| Compound | Symmetry | System | Method | Remark | Result |
|---|---|---|---|---|---|
| (001) Ni$_5$Pt$_6$Zn surface | Immm | 11.4 Å film | DFT (PBEsol) | - | calculated band gap 0.00 eV |
| 1T-PdTe$_2$ | - | Ni$_{\mathrm{Pd}}$, 1 in 9 | DFT (PBEsol) | - | mean density of states in a window of roughly ±0.4 eV centred on E$_F$ 0.447 states/eV per atom |
| In$_4$Rh | P4/mmm | - | DFT (PBEsol) | - | bulk modulus 70 GPa |
| AgCu$_3$Hf$_2$P$_4$ | Cm | - | PET-OMat-S (machine-learned potential) | - | arithmetic mean of the Voigt and Reuss shear moduli 51.25 GPa; Hill Young's modulus E$_H$ 134.9 GPa; highest zone-center phonon frequency of the computed cell 372.8 cm-1; mixing energy relative to Cu$_2$HfP$_2$ and Ag$_2$HfP$_2$ in the P$\bar{3}$m1 structure 28.32 meV atom⁻¹; Hill-averaged Poisson ratio 0.317; longitudinal sound speed in the polycrystalline material 4.890 km s⁻¹ |
| BrH$_8$IN$_2$ | P4mm | - | vdW-DF2 | - | bulk modulus 12 GPa |
| AlBaMgPd | R3m | Ga$_{\mathrm{Al}}$, 1 in 8 | r2SCAN+SOC | doubtful: it includes the strain energy of another functional's geometry | substitution energy -0.24 eV |
| Cd$_2$SSe$_4$Zn$_3$ | C2 | - | r2SCAN+D4 | - | effective mass of electrons 0.12 m_e |
| Cd$_5$Hg$_2$MgTe$_8$ | Pm | V$_{\mathrm{Te}}^{×}$ (site 5 of 8), 32-atom cell, from the pure elements | hybrid DFT (HSE06) | doubtful: it includes the strain energy of another functional's geometry | ΔE$_f$ -0.08 eV |
| C$_3$CrMoW | P$\bar{6}$ | Ti$_{\mathrm{Cr}}$, 1 in 6 | PET-OMat-S (machine-learned potential) | - | substitution energy -0.75 eV |
| Ag$_4$ScTi | P4/mmm | - | DFT (PBEsol) | - | bulk modulus 118 GPa |
| orthorhombic perovskite KNbO$_3$ | - | O$_{\mathrm{i}}^{×}$, 30-atom cell, from the pure elements | MACE-MPA-0 (machine-learned potential) | - | ΔE$_f$ 1.33 eV |
| Mg3TiRh4 | R-3m | neutral Mg vacancy (next to 6 Mg and 8 Rh), 32-atom cell, from the pure elements | DFT (r2SCAN) | - | ΔE$_f$ 3.39 eV |
| (11$\bar{2}$0) Cl$_6$MnSnTl$_2$ surface | R$\bar{3}$ | 11.1 Å film | hybrid DFT (HSE06) | not the ground state | calculated band gap 3.43 eV |
| AuSbYb | - | (10$\bar{1}$0) slab, about 8 Å thick, with Pd for the outermost Au | DFT (PBEsol) | doubtful: the average over energy may be far from the value at the Fermi level itself, and can even change the other way | mean density of states in a window of roughly ±0.2 eV centred on E$_F$ 4.661 states/eV per atom |
| AsMgRu | Pnma | Mg$_{\mathrm{Ru}}^{×}$, 24-atom cell | hybrid DFT (HSE06) | - | mean density of states in a window of roughly ±0.4 eV centred on E$_F$ 0.297 states/eV per atom |
| GaInTe$_3$ | Cc | - | SCAN+rVV10 | - | calculated direct band gap 0.904 eV |